{"formula": "Ti3GaN2", "sg": "P63/mmc", "xc": "DFT-r2SCAN", "ΔEf [eV atom⁻¹]": -1.53}
{"formula": "Mn2As", "sg": "P4/nmm", "xc": "DFT-r2SCAN", "remark": "doubtful", "ΔEf [eV atom⁻¹]": -0.31}
{"formula": "LaCuSi2", "sg": "R-3m", "xc": "PET-OMAD-S (machine-learned potential)", "ΔEf [eV atom⁻¹]": -0.55}
{"formula": "TiIr2Ga", "sg": "I4/mmm", "xc": "MS0", "ΔEf [eV atom⁻¹]": -0.86}